First-principles data

Compound  System  Theory  Remark  Theoretical min. direct gap [eV]
GeBrI  ultrathin sheet, 2L, θ = 180°, I atop I  WC  -  2.170
WSSe  ultrathin sheet, double layer, interlayer rotation 180°, Se at the W top site  r2SCAN meta-GGA  -  1.330
CdF₂ (cadmium fluoride)  ultrathin sheet, parallel bilayer, F-on-Cd stacking  PBE+D3(BJ)  -  3.524
MoSe2  sheet  HSE06@PBE  -  2.061
BiSbSe2Te  sheet, two layers, parallel, Se over Se  HSEsol  -  1.308
Ge2SbBiSe5  sheet, two layers, turned 180°, Se over a deeper Se  DFT-LDA  -  0.327
ZrSeTe  sheet  PBE+D3(BJ)  -  0.630
InS (indium monosulfide)  ultrathin sheet, 2L, θ = 180°, S atop S  HSE06@PBE  -  2.330
MoSeTe  ultrathin sheet, untwisted bilayer, Se facing a hollow of the other layer  HSE06 hybrid DFT  -  1.201
InGaSeTe  sheet, two layers, turned 180°, Se over In  DFT-LDA  doubtful: the gap is so narrow that the bands may be crossed or inverted  0.128
MoTe2  sheet, two layers, turned 180°, Te over Te  r2SCAN meta-GGA  -  1.177
Bi₂Se₃ (bismuth selenide)  ultrathin sheet, two monolayers in the same orientation, selenium above selenium  HSE06 hybrid DFT  -  1.277